Calculated properties

With HSE06@PBE, we obtain for Ba2HfZrO6 in Fm-3m (+3% uniaxial strain along [110]) a theoretical bandgap energy of 4.9 eV. With LDA, we obtain for S3SeTaW in Cm a theoretical bandgap energy of 0.0 eV. With rSCAN, we obtain for A15 triniobium aluminide a density of states within about 0.2 eV of the Fermi energy of 1.363 states/eV per atom. With PBE+U, we obtain for Cu2O9V4 in P-3c1 a unit-cell edge length a of 5.059 Å and a cell length c of 14.04 Å. Calculations on HIRb2 in P4/mmm (at 1 GPa) with GGA-PBEsol yield a unit-cell edge length a of 3.954 Å, a cell length c of 7.957 Å, a D_calc of 3.989 g/cc, a mean NN distance of 3.362 Å and an average Rb-site bond length (9 nearest neighbors) of 3.439 Å. With GGA-PBEsol, we obtain for F3N3Y4 in C2 an average first-shell bond length around the Y site of 2.304 Å. Calculations on β-moly disilicide with GGA-PBEsol (remark: doubtful: the gap is so narrow that the bands may be crossed or inverted) yield a theoretical direct band gap of 0.533 eV. Calculations on IPdPtSb in P3m1 with SevenNet-0 (machine-learned potential) yield a stiffness matrix element C11 of 109.6 GPa, a stiffness matrix element C12 of 111.9 GPa, a stiffness matrix element C13 of 90.69 GPa, a stiffness matrix element C33 of 115.8 GPa and a stiffness matrix element C44 of 14.72 GPa. With SevenNet-l3i5 (machine-learned potential), we obtain for BaCaO6Ti2 in Cm a volume per atom of 13 Å^3/atom. Calculations on HfGe4SiN8 in R3m (+1.6% biaxial strain in the (10-10) plane, other dimensions held) with LDA yield a theoretical bandgap energy of 1.5 eV. Calculations on Al2Cr2Na2O7 in Cc with PBE+U yield a unit-cell edge length a of 5.549 Å, a unit-cell parameter b of 9.248 Å, a cell length c of 14.01 Å and a β (conventional cell) of 90.70 deg. With SevenNet-l3i5 (machine-learned potential), we obtain for AlCoGa in F-43m a K0 of 106 GPa. Calculations on Si4TiV in Amm2 (-3% uniaxial strain along [001]) with GGA-PBE yield a volume per atom of 14 Å^3/atom. Calculations on GaN3Sc2 in P-3m1 with HSEsol yield a theoretical bandgap energy of 1.9 eV. With AM05, we obtain for Si2Sn in C2/m a density of states within about 0.4 eV of the Fermi energy of 0.138 states/eV per atom. Calculations on AlGaLuN3 in Imm2 with GGA-PBE yield a me* of 0.19 m_e.